Within r2SCAN+SOC, C4H18B12 [C2/c] is found to have a magnitude of the valence-band spin splitting of 0.00 meV, an α (VB spin splitting) of 0.00 eV Å, an energy separation of the spin-split conduction bands of 0.00 meV and a spin-splitting parameter α of the conduction band of 0.00 eV Å.
Within DFT-r2SCAN, CaTaO2N [Pmc21] is found to have an incompressibility of 169 GPa.